crystal & system & method & remark & result \\
\hline
acetic acid adsorbed on hydroxylated bixbyite In2O3(111), with 3.4 bridging OH per nm² & coverage 0.56 per nm², intact & r2SCAN+rVV10 & not checked against measurements; at best metastable, as a reacted form is lower in r2SCAN+rVV10 & adsorption energy (negative if bound) -1.11 eV \\
the reaction Ru(cymene)(chd)* + O* → Ru(cyclo[C(C(CH3)2)CHCHC(CH3)CHCH])(chd)* + OH* on Ru(0001) & chd: 1,3-cyclohexadiene, cymene: p-cymene & optB88-vdW//rev-vdW-DF2 & this method puts whole depositions too far uphill; a bond is so stretched that an adsorbate may be little more than its pieces & reaction energy (each species adsorbed separately) -1.46 eV \\
diamond (Fd-3m) with 1.56% of the C atoms replaced by N (2.8×10²¹ cm⁻³) & periodic array of neutral dopants, at the undoped r2SCAN lattice, site symmetry 3m, no spin-orbit coupling & HSE06 on r2SCAN geometries & not checked against measurements; other states lie between the host-like edges & calculated change in the band gap on doping (between the host-like band edges) -0.065 eV; calculated gap between the doped cell's filled and empty bands (at the sampled k-points) 1.899 eV \\
low-density a-InGaZnO4 model with ρ = 4.75 g·cm⁻³ & H atom (neighbours Zn at 1.65 Å (which has 3 O), Ga at 1.85 Å (3 O); nearest O at 2.74 and 2.75 Å) at an O vacancy holding two H (charge 0; as two H on metals; the missing O was bonded to 1 Ga and 2 Zn; nearest metals Ga at 1.8 Å, Zn at 2.0 Å, Zn at 2.8 Å, In at 2.9 Å and Ga at 3.7 Å) & HSE06 on r2SCAN geometries & such values missed their lab check, which had only other elements; a learned potential made the glass & quadrupole coupling C_Q of ²H 0.068 MHz; field-gradient asymmetry η 0.12 \\